First-principles data

tetragonal PdRuSi2Y (I-4m2, No. 119), zinc incorporated on the silicon sublattice (Zn_Si), 1 out of 10
functional: r²SCAN+SOC
remark: doubtful: it includes the strain energy of another functional's geometry
ΔE_sub: 1.22 eV

L12 Ni3Si, chromium incorporated on the nickel sublattice (Cr_Ni), 1 out of 24
functional: DFT-r2SCAN
ΔE_sub: 0.75 eV

trigonal S2SnTe2Zr (P3m1, No. 156), gallium incorporated on the tin sublattice (Ga_Sn) (next to 6 S), 1 out of 8
functional: r²SCAN+rVV10
ΔE_sub: 0.01 eV

trigonal HfSSe7Sn3 (P3m1, No. 156), tellurium incorporated on the selenium sublattice (Te_Se) (site 4 of 7), 1 out of 21
functional: HSE06+D3(BJ)
remark: doubtful: it includes the strain energy of another functional's geometry
ΔE_sub: 0.64 eV